Computed values

When the aqueous reduction [GeF2(OH)2(H2O)2] + 2 H⁺ + 2 e⁻ → [GeF2(H2O)] + 3 H2O is calculated with ωB97M-V/SMD//B3LYP-D4 with 12 explicit outer waters (remark: the method's mean absolute error on like measurements is 0.19 V), the standard reduction potential E° versus the standard hydrogen electrode is -0.14 V.
We ran r2SCAN+rVV10 on the etch step H2O2(g) → H2O (near the surface, with no covalent bond to it) + O (on a further Ge and its neighbour Si), with the surface's Ge-Si parted (the first reaction of H2O2 near the Si-Si back bond of (*GeH)(*Si)2SiH) on Si0.5Ge0.5(100)-(2×1), with one H on each dimer atom (near the site: one Si that starts bonded to Si at 2.35, Ge at 2.38, Ge at 2.40 and Ge at 2.41 Å, 1.22 nm² cell) (remark: a structure isn't fully relaxed; one random arrangement of the alloy) and found that its TS bond distance of the O–O bond cleaved in the reaction is 1.74 Å and its TS imaginary frequency (lower bound) is 385 1/cm.
We ran r2SCAN meta-GGA on an O atom (bonded to 1 Ga and 3 Zn; 3.90 Å from the defect) at an O vacancy holding one H (charge -1; as H on metal; the missing O was bonded to 1 Ga and 3 Zn; nearest metals Zn at 1.7 Å, Ga at 1.9 Å, Zn at 1.9 Å, Zn at 2.0 Å and Zn at 3.5 Å) in Ga-Zn-O in the amorphous phase (Ga:Zn at. ratio 1:2) (remark: not checked against measurements; a learned potential made the glass; it may ionize in a larger cell; metals trap two of the electrons, and in HSE06 such forms are almost never as stable as charge +1; without the cell's charged background, about 0.2 eV higher per unit of positive charge; with the core hole its sign may differ) and found that its initial-state O 1s core-level binding energy shift relative to the O average in the defect-free film is -0.19 eV and its initial-state O 1s core-level binding energy shift relative to the same atom in the defect-free structure is -0.33 eV.
When one impact of a neutral 25 eV Ar atom on β-Si3N4 (0001) surface with NH2 and NH coverages of 6.0 and 6.0 nm⁻², loaded with 2.7 nm⁻² HCl (incident along the normal, on a line that passes 1.67 Å from Cl 1.9 Å above the top and 1.51 Å from H 0.5 Å above the top, slab at 0 K, depths below the host's highest atom, negative above it) is calculated with r2SCAN molecular dynamics (remark: one trajectory, not a mean), the projectile depth at 38.5 fs is -1.40 Å, the projectile depth at 45.2 fs is -0.82 Å, the projectile depth at 57.8 fs is 0.14 Å, the projectile depth at 60.4 fs is 0.30 Å, the projectile depth at 125.4 fs is 0.72 Å and the projectile depth at 165.8 fs is -0.98 Å.
We ran rev-vdW-DF2 on r2SCAN+rVV10 geometries on the reaction Si-O + H2S → Si-SH + H-O of one molecule with one Si-O bond in porous organosilicate glass (SiCOH) with two methyl groups to three Si (modelled as Si27C18O45H54) (at one 1.61 Å bond picked as typical, with the attacked Si bonded to 4 O, and the leaving O to 2 Si at an angle of 149° to the bond) (remark: not checked against measurements; the glass is a bond-switching model) and found that its energy of the pre-reaction complex relative to the gas-phase molecule and the bare glass is -0.41 eV.
When the protolytic elimination of HCl from W(NH2)Cl4 + NH3 to form W(NH2)2Cl3 in the gas phase is calculated with r2SCAN-D4//ωB97X-D3(BJ) (remark: the same calculation in ωB97M-V missed its lab check on activation energies; strong spin-orbit coupling is left out), the ΔH‡(298 K) relative to separated reactants on the doublet surface is 20.6 kJ/mol.
We ran LAK on r2SCAN geometries on an O atom (bonded to 1 In and 3 Zn; 3.79 Å from the defect) at interstitial H (charge -1; as a hydroxyl; nearest metals Zn at 2.5 Å, Zn at 2.5 Å, Zn at 2.5 Å, Zn at 2.6 Å and Zn at 3.1 Å) in amorphous In-Zn oxide (In:Zn = 1:5) (remark: such values missed their lab check; a learned potential made the glass; it may ionize in a larger cell; metals trap two of the electrons, and in HSE06 such forms are almost never as stable as charge +1) and found that its ¹⁷O C_Q is -2.30 MHz.
We ran DD-RSH-CAM on Li replacing Ce in ceria (CeO2) (remark: this charge state isn't settled) and found that its closest lithium–oxygen distance, charge state +3 is 1.93 Å and its displacement of Li from the lattice site in charge state +3 is 0.79 Å.
We ran LAK on r2SCAN geometries on a Zn atom (bonded to 4 O; 3.69 Å from the defect) at an O vacancy (charge +2; the missing O was bonded to 1 In and 3 Zn; nearest metals Zn at 2.2 Å, Zn at 2.2 Å, In at 2.6 Å, Zn at 2.6 Å and Zn at 3.5 Å) in In-Zn-O in the amorphous phase (In:Zn at. ratio 1:3) (remark: such values missed their lab check; a learned potential made the glass) and found that its zinc-67 quadrupolar coupling C_Q is -18.0 MHz.
We ran CCSD(T) with measured sublimation enthalpies on the reaction MoCp2Cl2(g) + 6 HCHO(g) → Mo(s) + 5 C2H2(g) + 6 CO(g) + 5 H2(g) + 2 HCl(g) and found that its enthalpy of reaction at 298 K is 9.79 eV.
When loss of a C atom from CCHCHCHCC* to the Al/Ru-terminated RuAl(110) surface, leaving CCHCHCHC* + C* is calculated with harmonic transition-state theory on rev-vdW-DF2 (remark: this method missed its lab check on barriers), the log10(k_f/s⁻¹) at 200 °C is 0.0, the log10(k_f/s⁻¹) at 300 °C is 2.1, the log10(k_f/s⁻¹) at 400 °C is 3.6 and the log10 of the reverse rate constant in s⁻¹ at 300 °C, per site at unit coverages is -3.4.
When an O atom (bonded to 3 In and 1 Ga at 1.86 to 2.38 Å) in In-Ga-O in the amorphous phase (In:Ga at. ratio 2:1) (melt-quench model no. 8, without defects) is calculated with HSE06 on r2SCAN geometries (remark: such values missed their lab check; a learned potential made the glass; the sign means little, as η is near 1), the ¹⁷O C_Q is 2.34 MHz.
When the reaction Co(iPr-amd)2(g) + 12 HCOOH(g) → Co(s) + 4 HCN(g) + 24 CO(g) + 27 H2(g) (iPr-amd: N,N'-diisopropylacetamidinate) is calculated with RPBE//rev-vdW-DF2 (remark: this method missed its lab check, putting depositions too far uphill), the electronic energy change of the reaction, ΔE is 33.97 eV, the reaction free energy ΔG(T = 200 °C, p_i = 1 bar for each gas) is -0.97 eV, the reaction free energy ΔG(T = 300 °C, p_i = 1 bar for each gas) is -6.78 eV and the reaction free energy ΔG(T = 400 °C, p_i = 1 bar for each gas) is -12.62 eV.
When a wurtzite-structured Al0.67Sc0.33N(0001) thin film with ruthenium (0001) top and bottom electrodes shorted together (8 cation planes thick, ordered alloy with zigzag chains of the rarer cation, hcp Ru strained to fit the film, abrupt single-domain model, with 2/3 N added for each outermost cation at its top interface, polarized away from the top interface, planes counted from the interface that the polarization points away from) is calculated with r2SCAN+rVV10 (remark: not checked against measurements), the polar cation–anion offset (out of plane, cation plane no. 7) is 0.47 Å and the polar cation–anion offset (out of plane, cation plane no. 8) is 0.52 Å.
When the oxidative addition reaction NiCl2 + SiHCl3 → NiH(SiCl3)Cl2 in the gas phase is calculated with ωB97M-V//ωB97X-D3(BJ) (remark: this method missed its lab check on activation energies; the saddle lies below the product; part of the path wasn't followed, so the barrier may be higher; a far lower saddle may exist), the activation enthalpy ΔH‡ at 298 K relative to the separated reactants, triplet path is 231.3 kJ/mol.
We ran BEEF-vdW on rev-vdW-DF2 geometries on an ordered monolayer of the carboxylic acid C12H22O2 (R-COOH → RCOO* + H*, R = undec-10-enyl, H* on a surface anion) on bare SnO2(110) in the rutile structure (packing density 4.66 molecules/nm², 2 per supercell) (remark: this kind of calculation missed its lab check; sensitive to the slab's thickness; such changes were mostly too negative; not every molecule is bonded to the surface; protons moved, so the layer isn't quite the equation's product) and found that its coating-induced vacuum level shift without band bending is -1.72 eV.
We ran r2SCAN meta-GGA on Si3Ge:Sb (P-4m2, [Sb] = 3.8×10²⁰ cm⁻³, 1.04% of Si sites) (ordered alloy host, neutral periodic dopants, site surrounded by 2 Si and 2 Ge, undoped r2SCAN lattice kept, Wyckoff site symmetry mm2) (remark: not checked against measurements; another form is close in energy, and other methods may prefer it; rough, as the carriers share unlike valleys) and found that its average relative change in lattice parameter for an unconstrained cell is 0.126 %, its c-axis strain ε_c for an unconstrained cell is 0.206 %, its strain ⊥ c expected on cell optimisation is 0.086 %, its linear lattice strain per unit dopant concentration is 3.35 Å³ and its theoretical band gap change due to dopant-induced lattice strain alone is 0.002 eV.
When a Si atom (bonded to 3 O at 1.62 to 1.65 Å and 1 Ga at 2.48 Å; 1.7 Å from the defect's centre; 1.7 Å into the amorphous SiO2 from the interface at the Ga face (0001) of GaN) at an O vacancy (charge 0; 0.7 Å into the amorphous SiO2 from the interface at the Ga face (0001) of GaN) in a stack of SiO2/GaN (polar faces) is calculated with PBEsol ΔSCF on HSE06 geometries (remark: atoms' shifts narrowly missed their lab check; one small model of the interface; the frozen core made Si's shifts 12% too large in test molecules), the Si 2p core-level shift relative to the same atom in the defect-free structure is -0.75 eV, the initial-state contribution to the Si 2p core-level shift relative to the same atom without the defect is -0.14 eV and the Si 2p chemical shift due to final-state effects, relative to the same atom in the defect-free system is -0.61 eV.
When a Ti atom (bonded to 4 I, and to 2 Si and 2 Ti of the surface) of intact adsorbed TiI4 on pristine C54 TiSi2(001) (θ = 0.64 nm⁻²) is calculated with r2SCAN on r2SCAN+rVV10 geometries (remark: the thin slab distorts; the surface is metastable, as it has a lower form; partly dissociated, with a bond stretched by over 18%), the ground-state q_Bader(Ti) is 1.30 e, the Bader charge on core-ionised Ti, counting the hole's positive charge is 0.93 e and the Bader electron gain ΔN of the adsorbate in response to core ionization (overestimates the transferred charge) is 1.26.
We ran r2SCAN-D4//ωB97X-D3(BJ) on the product complex of the gas-phase protolysis Nb(N(CH3)2)5 + HCl → Nb(N(CH3)2)4Cl + HN(CH3)2 (singlet) (remark: not checked against measurements) and found that its H − H(separated reactants) at 298 K is -142.1 kJ/mol.
When interstitial Mn in zircon-type ZrSiO4 is calculated with r2SCAN meta-GGA, the Bader charge of the Mn atom in charge state +4 is 1.93 e, the Bader charge of the Mn atom in charge state +3 is 1.74 e, the Bader charge of the Mn atom in charge state +2 is 1.45 e, the Bader charge of the Mn atom in charge state +1 is 1.14 e, the Bader charge of the Mn atom in charge state 0 is 0.96 e and the Bader charge of the Mn atom in charge state -3 is -0.12 e.
We ran HSE06 hybrid DFT on F on O's site next to Sc on Hf's site in HfZrO4 [Pc] (polar orthorhombic phase, Hf and Zr in alternate (001) planes, charge +1, spin 1/2, on the O site with 2 Hf and 1 Zr at a mean 2.11 Å, about C1 symmetry, nucleus: Zr with 7 O at 2.09 to 2.24 Å, 2.16 Å from the atom with the most spin) (remark: a lower, rearranged state exists) and found that its ⁹¹Zr quadrupole coupling constant C_Q is 14.6 MHz, its electric field gradient asymmetry parameter is 0.24, its Voronoi spin population of the atom is -0.013 electrons, its net s-electron spin within the atom's projector augmented-wave sphere is -0.003 electrons, its p-orbital spin population in the atom's PAW sphere is -0.001 electrons and its d contribution to the site's PAW-sphere spin magnetisation is -0.010 electrons.
When an In atom (with a share of the trapped electrons; neighbours O at 2.09, 2.13, 2.20 and 2.20 Å; nearest metal In at 2.88 Å; 2.76 Å from the defect) at interstitial H (charge -1; as a hydroxyl; nearest metals In at 2.7 Å, In at 2.8 Å, In at 2.8 Å, In at 3.0 Å and In at 3.0 Å) in amorphous In-Ga-Zn oxide (In:Ga:Zn = 10:1:1) is calculated with r2SCAN meta-GGA (remark: such values missed their lab check, which had only other elements; a learned potential made the glass; metals trap two of the electrons, and in HSE06 such forms are almost never as stable as charge +1; includes a lasting rearrangement of the glass), the C_Q (e²qQ/h) of ¹¹⁵In is 219 MHz and the quadrupolar asymmetry parameter η_Q is 0.78.
We ran RPBE on r2SCAN+rVV10 geometries on a short-circuited TiN(111)/Hf0.5Zr0.5O2(001)/TiN(111) capacitor with a polar Pca2_1 film and Ti-terminated electrodes (8 cation planes thick, ordered alloy, rock-salt TiN strained to fit the film, abrupt single-domain model, polarization counted from cubic fluorite, with Hf in place of all the outermost cations at its top interface) (remark: not checked against measurements; such voltages were far off in lab checks, mostly with the wrong sign) and found that its V_built-in (top-electrode minus bottom-electrode electron barrier, zero electric displacement) is 0.25 V.